Within transition-state theory on RPBE with r2SCAN+rVV10's prefactor, a single Zr adatom on Mg(0001) (remark: the same calculation in r2SCAN+rVV10 missed its lab check on barriers) is found to have a rate per path of hopping in the easiest direction (25 °C) of 4.2e+10 s⁻¹.
Within transition-state theory on PBEsol with r2SCAN+rVV10's prefactor, a single Fe adatom on the Ta(110) surface (remark: the same calculation in r2SCAN+rVV10 missed its lab check on barriers; functionals disagree on its spin) is found to have a rate per path of hopping in the easiest direction (25 °C) of 1200 s⁻¹, a rate per path of hopping in the easiest direction (100 °C) of 86000 s⁻¹, a rate per path of hopping in the easiest direction (250 °C) of 1.2e+07 s⁻¹ and a rate per path of hopping in the easiest direction (400 °C) of 1.8e+08 s⁻¹.
one Pt adatom on strained Co(0001) (ε_xx = ε_yy = +1.5%) was studied in transition-state theory on r2SCAN+rVV10 with RPBE's prefactor (remark: not checked against measurements; only a scale, as the barrier is under 3 kT), where its rate per path of hopping in the easiest direction (100 °C) equals 8.4e+10 s⁻¹, its rate per path of hopping in the easiest direction (250 °C) equals 2e+11 s⁻¹ and its rate per path of hopping in the easiest direction (400 °C) equals 3.1e+11 s⁻¹.
Within transition-state theory on r2SCAN+rVV10, a lone Ge adatom on TiN(111) with O filling all the sites that the next N layer would occupy (remark: this method missed its lab check on barriers; an idealized termination) is found to have a rate per path of hopping in the easiest direction (25 °C) of 6.3e+07 s⁻¹, a rate per path of hopping in the easiest direction (100 °C) of 5.6e+08 s⁻¹, a rate per path of hopping in the easiest direction (250 °C) of 6.7e+09 s⁻¹ and a rate per path of hopping in the easiest direction (400 °C) of 2.7e+10 s⁻¹.
a single Co adatom on the Zr(0001) surface was studied in transition-state theory on r2SCAN+rVV10 with PBEsol's prefactor (remark: this method missed its lab check on barriers; the adatom is metastable, as it's lower once it enters or rearranges the surface; functionals disagree on its spin; the slab's magnetism may be an artefact; only a scale, as the barrier is under 3 kT), where its rate per path of hopping in the easiest direction (400 °C) equals 2.5e+11 s⁻¹.
Within transition-state theory on PBEsol with r2SCAN+rVV10's prefactor, a single Cu adatom on Al(111) with W in a quarter of its top layer (remark: not checked against measurements; the adatom is metastable, as it's lower once it enters or rearranges the surface; the added element's arrangement is assumed) is found to have a rate per path of hopping in the easiest direction (25 °C) of 530000 s⁻¹, a rate per path of hopping in the easiest direction (100 °C) of 1.1e+07 s⁻¹, a rate per path of hopping in the easiest direction (250 °C) of 3.5e+08 s⁻¹ and a rate per path of hopping in the easiest direction (400 °C) of 2.4e+09 s⁻¹.
Within transition-state theory on RPBE with rev-vdW-DF2's prefactor, one adsorbed Y atom on the bare (110) surface of RuAl (remark: the same calculation in r2SCAN+rVV10 missed its lab check on barriers) is found to have a rate per path of hopping in the easiest direction (25 °C) of 18000 s⁻¹, a rate per path of hopping in the easiest direction (100 °C) of 860000 s⁻¹, a rate per path of hopping in the easiest direction (250 °C) of 7e+07 s⁻¹ and a rate per path of hopping in the easiest direction (400 °C) of 8.1e+08 s⁻¹.
Within transition-state theory on RPBE with PBEsol's prefactor, a single Mn adatom on the Ru(10-10) surface (remark: the same calculation in r2SCAN+rVV10 missed its lab check on barriers; the slab's magnetism may be an artefact) is found to have a rate per path of hopping in the easiest direction (25 °C) of 4.7e+10 s⁻¹ and a rate per path of hopping in the easiest direction (100 °C) of 1.1e+11 s⁻¹.
a single W adatom on Cu(111) with Ga in a quarter of its top layer was studied in transition-state theory on r2SCAN+rVV10 (remark: not checked against measurements; functionals disagree on its spin; the added element's arrangement is assumed), where its rate per path of hopping in the easiest direction (25 °C) equals 9.8e+09 s⁻¹ and its rate per path of hopping in the easiest direction (100 °C) equals 2.6e+10 s⁻¹.
Within transition-state theory on r2SCAN+rVV10, a single Cu adatom on the W_0.75Zn_0.25 top layer of W(110) (remark: not checked against measurements; the added element's arrangement is assumed; the prefactor is assumed, and may be tenfold off) is found to have a rate per path of hopping in the easiest direction (25 °C) of 82000 s⁻¹, a rate per path of hopping in the easiest direction (100 °C) of 4e+06 s⁻¹, a rate per path of hopping in the easiest direction (250 °C) of 3.5e+08 s⁻¹ and a rate per path of hopping in the easiest direction (400 °C) of 4.6e+09 s⁻¹.
Ga on 1L 1T-SnS2 (one adsorbed atom) was studied in transition-state theory on r2SCAN+rVV10 (remark: this method missed its lab check on barriers; may depend on the cell and k-mesh), where its rate per path of hopping in the easiest direction (25 °C) equals 6.7e+09 s⁻¹, its rate per path of hopping in the easiest direction (100 °C) equals 2e+10 s⁻¹ and its rate per path of hopping in the easiest direction (250 °C) equals 7.1e+10 s⁻¹.
Within transition-state theory on PBEsol with r2SCAN+rVV10's prefactor, a single Mn adatom on the Rh(100) surface (remark: the same calculation in r2SCAN+rVV10 missed its lab check on barriers) is found to have a rate per path of hopping in the easiest direction (25 °C) of 3.4 s⁻¹, a rate per path of hopping in the easiest direction (100 °C) of 870 s⁻¹, a rate per path of hopping in the easiest direction (250 °C) of 490000 s⁻¹ and a rate per path of hopping in the easiest direction (400 °C) of 1.6e+07 s⁻¹.
Within transition-state theory on r2SCAN+rVV10, a single Cr atom adsorbed on the H-passivated Si(100)-2×1 surface with one H per dimer atom (remark: this method missed its lab check on barriers; the adatom is metastable, as it's lower once it enters or rearranges the surface; it lies within the top layers, so is no ordinary adatom; may depend on the cell and k-mesh) is found to have a rate per path of hopping in the easiest direction (25 °C) of 1.2e+07 s⁻¹, a rate per path of hopping in the easiest direction (100 °C) of 1.6e+08 s⁻¹, a rate per path of hopping in the easiest direction (250 °C) of 3e+09 s⁻¹ and a rate per path of hopping in the easiest direction (400 °C) of 1.5e+10 s⁻¹.
a single S adatom on Ir(100) was studied in transition-state theory on r2SCAN+rVV10 (remark: this method missed its lab check on barriers), where its rate per path of hopping in the easiest direction (25 °C) equals 0.00029 s⁻¹, its rate per path of hopping in the easiest direction (100 °C) equals 0.50 s⁻¹, its rate per path of hopping in the easiest direction (250 °C) equals 2400 s⁻¹ and its rate per path of hopping in the easiest direction (400 °C) equals 270000 s⁻¹.
Within transition-state theory on RPBE with r2SCAN+rVV10's prefactor, one Co adatom on strained Mo(110) (ε_xx = ε_yy = +1.5%) (remark: not checked against measurements; functionals disagree on its spin) is found to have a rate per path of hopping in the easiest direction (25 °C) of 100000 s⁻¹, a rate per path of hopping in the easiest direction (100 °C) of 3.2e+06 s⁻¹, a rate per path of hopping in the easiest direction (250 °C) of 1.6e+08 s⁻¹ and a rate per path of hopping in the easiest direction (400 °C) of 1.4e+09 s⁻¹.
a single Y adatom on diamond(111), with one H on each top C atom was studied in transition-state theory on rev-vdW-DF2 (remark: the same calculation in r2SCAN+rVV10 missed its lab check on barriers; the prefactor is assumed, and may be tenfold off; only a scale, as the barrier is under 3 kT), where its rate per path of hopping in the easiest direction (25 °C) equals 6e+12 s⁻¹, its rate per path of hopping in the easiest direction (100 °C) equals 7.5e+12 s⁻¹, its rate per path of hopping in the easiest direction (250 °C) equals 1.1e+13 s⁻¹ and its rate per path of hopping in the easiest direction (400 °C) equals 1.4e+13 s⁻¹.
a single O adatom on the Ag(110) surface was studied in transition-state theory on RPBE with r2SCAN+rVV10's prefactor (remark: the same calculation in r2SCAN+rVV10 missed its lab check on barriers; only a scale, as the barrier is under 3 kT), where its rate per path of hopping in the easiest direction (25 °C) equals 1.1e+11 s⁻¹, its rate per path of hopping in the easiest direction (100 °C) equals 2e+11 s⁻¹, its rate per path of hopping in the easiest direction (250 °C) equals 3.9e+11 s⁻¹ and its rate per path of hopping in the easiest direction (400 °C) equals 5.8e+11 s⁻¹.
one adsorbed V atom on the bare (100) surface of MgO was studied in transition-state theory on r2SCAN+rVV10 (remark: this method missed its lab check on barriers; functionals disagree on its spin), where its rate per path of hopping in the easiest direction (25 °C) equals 310000 s⁻¹, its rate per path of hopping in the easiest direction (100 °C) equals 6.9e+06 s⁻¹, its rate per path of hopping in the easiest direction (250 °C) equals 2.4e+08 s⁻¹ and its rate per path of hopping in the easiest direction (400 °C) equals 1.7e+09 s⁻¹.
a single Na adatom on fully H-passivated 4H-SiC(0001), one H on every outermost Si atom was studied in transition-state theory on PBEsol with r2SCAN+rVV10's prefactor (remark: the same calculation in r2SCAN+rVV10 missed its lab check on barriers), where its rate per path of hopping in the easiest direction (25 °C) equals 6.4e+10 s⁻¹.
a single Sb adatom on the Pd(111) surface was studied in transition-state theory on r2SCAN+rVV10 with PBEsol's prefactor (remark: this method missed its lab check on barriers; the slab's magnetism may be an artefact), where its rate per path of hopping in the easiest direction (25 °C) equals 1e+10 s⁻¹, its rate per path of hopping in the easiest direction (100 °C) equals 3e+10 s⁻¹ and its rate per path of hopping in the easiest direction (250 °C) equals 1e+11 s⁻¹.
a single Mo adatom on the Ti(0001) surface was studied in transition-state theory on r2SCAN+rVV10 with PBEsol's prefactor (remark: this method missed its lab check on barriers; functionals disagree on its spin; only a scale, as the barrier is under 3 kT), where its rate per path of hopping in the easiest direction (25 °C) equals 2.5e+11 s⁻¹.
one Ag adatom on strained Pt(111) (ε_xx = ε_yy = +1.5%) was studied in transition-state theory on PBEsol (remark: not checked against measurements), where its rate per path of hopping in the easiest direction (25 °C) equals 6.4e+09 s⁻¹, its rate per path of hopping in the easiest direction (100 °C) equals 1.9e+10 s⁻¹ and its rate per path of hopping in the easiest direction (250 °C) equals 7e+10 s⁻¹.
Within transition-state theory on r2SCAN+rVV10 with RPBE's prefactor, a single Na adatom on Fe(100) (remark: this method missed its lab check on barriers; only a scale, as the barrier is under 3 kT) is found to have a rate per path of hopping in the easiest direction (25 °C) of 1e+11 s⁻¹, a rate per path of hopping in the easiest direction (100 °C) of 1.8e+11 s⁻¹, a rate per path of hopping in the easiest direction (250 °C) of 3.4e+11 s⁻¹ and a rate per path of hopping in the easiest direction (400 °C) of 4.8e+11 s⁻¹.
an isolated Fe adatom on single-layer hexagonal BN was studied in transition-state theory on PBEsol with r2SCAN+rVV10's prefactor (remark: the same calculation in r2SCAN+rVV10 missed its lab check on barriers; only a scale, as the barrier is under 3 kT), where its rate per path of hopping in the easiest direction (100 °C) equals 1e+11 s⁻¹, its rate per path of hopping in the easiest direction (250 °C) equals 2.2e+11 s⁻¹ and its rate per path of hopping in the easiest direction (400 °C) equals 3.5e+11 s⁻¹.